DFT results

formula	space group	case	theory	remark	result
bare W(110)	-	reaction [C5H7O2]* + Ta(NMe2)5 → NMe2* + [C5H7O2]Ta(NMe2)4* (Ta(NMe2)5 = pentakis(dimethylamido)tantalum) at a full inhibitor layer of acetylacetone (enol) (bound by Hacac → C5H7O2* + ½ H2; 2.7 per nm²), 1.48 nm² cell, gas at 10 Pa	transition-state theory on optB88-vdW//r2SCAN+rVV10	not checked against measurements; from a constrained structure, not a true saddle; with estimated vibrations	log10 of the first-order rate constant for reaction of the adsorbed species, in s⁻¹, at 250 °C -43.2
InGaZnO₄ (indium gallium zinc oxide)	P2/m	magnesium-on-zinc substitution, with its cations ordered, in its lowest form at each charge	DFT-HSE06	not checked against measurements	change in defect formation energy at -1.5% volumetric strain under hydrostatic deformation, charge state 0 -13 meV; change in defect formation energy at +1.5% volumetric strain under hydrostatic deformation, charge state 0 12 meV; change in defect formation energy at -2% biaxial strain in the (001) plane for charge state 0 28 meV; change in defect formation energy at +2% biaxial strain in the (001) plane for charge state 0 -16 meV; formation energy relative to the unstrained crystal at -1% strain under [100] uniaxial stress, defect charge 0 6 meV; formation energy relative to the unstrained crystal at +1% strain under [100] uniaxial stress, defect charge 0 -6 meV
wurtzite gallium mononitride	P6₃mc	silicon-on-nitrogen substitution, charge -1, C3v symmetry, atom: the defect's Si, with 4 Ga as neighbours	DFT-r2SCAN	-	maximum eigenvalue of the atom's 3×3 on-site Hessian block (all other atoms frozen) 23.9 eV/Å²; self-force constant along the middle principal axis with the rest of the lattice frozen 23.1 eV/Å²; smallest eigenvalue of the on-site force-constant matrix with all other atoms held fixed 22.7 eV/Å²
amorphous phase of In-Ga-Zn-O with 2:1:1 cation stoichiometry	-	O atom (bonded to 2 In, 1 Ga and 1 Zn at 1.85 to 2.33 Å), defect-free, quenched sample 5	r2SCAN with semicore states	such values missed their lab check; a learned potential made the glass	nuclear quadrupole coupling constant C_Q of ¹⁷O -1.77 MHz